Calculated properties

We ran PBEsol on Cu substituting for Al at the Σ11 (113)[1-10] symmetric tilt grain boundary in L12 Al3Sc (0.9 solute atoms per nm²) (remark: not checked against measurements; the solute's site lies off the boundary plane) and found that its segregation energy from the same sort of site in bulk Al3Sc (negative if bound) (most stable site) is 0.12 eV.